Computed values

r²SCAN gives SrCu4Ag (201) (space group Cmmm) a surface formation energy of 1.06 J m-2.